According to MACE-MPA-0 (machine-learned potential), Ba replacing Ca in Ca₂PtNi₃ (R3̄m) (site fraction 1/8) has a ΔE_sub of 1.31 eV. At the r2SCAN level, Br replacing Te (site 4 of 4) in ordered Hg₀.₂₅Zn₀.₇₅Te (R3m) (site fraction 1/16) shows a ΔE_sub of 0.83 eV. At the PBEsol level, F replacing O (site 2 of 4) in Sc₂ZnO₄ (R3m) (site fraction 1/16) shows a ΔE_sub of 1.50 eV. At the HSE06 level, Ti substituting for Zr (8-fold site) in Zr5Pb3 (P63/mcm) (1 in 20) shows a ΔE_sub of 0.32 eV. According to BEEF-vdW, Hg replacing Zn in TaRh₂Zn (I4/mmm) (site fraction 1/8) (remark: doubtful: it includes the strain energy of another functional's geometry) has a ΔE_sub of 1.69 eV. At the r2SCAN+SOC level, Au replacing Ag in SrAg₂Al₅ (Immm) (site fraction 1/8) shows a ΔE_sub of -1.25 eV. At the r2SCAN level, Sc substituting for Ta in Ta (Im-3m) (1 in 32) shows a ΔE_sub of 0.91 eV. At the HSE06 level, Zr replacing Ti in TiNbCo₆ (Fm3̄m) (site fraction 1/4) (remark: doubtful: it includes the strain energy of another functional's geometry) shows a ΔE_sub of 0.40 eV. At the PBEsol level, Ni replacing Si in Sc₄SiTe₃ (I4/mmm) (site fraction 1/4) shows a ΔE_sub of 1.49 eV. According to r2SCAN, Si replacing Sb in La₃SbO₃ (P1̄) (site fraction 1/4) (remark: doubtful) has a ΔE_sub of 2.14 eV. At the WC level, Ga replacing Hg in NiHgF₆ (R3̄) (site fraction 1/4) (remark: doubtful: it includes the strain energy of another functional's geometry) shows a ΔE_sub of -3.97 eV. According to MACE-MPA-0 (machine-learned potential), Zn replacing Ni in Heusler LiNi₂Ge (Fm3̄m) (site fraction 1/16) has a ΔE_sub of 0.69 eV.